First-principles data

PET-OMat-S (machine-learned potential) gives NiGeSTe in R3m a bulk elastic modulus of 68 GPa.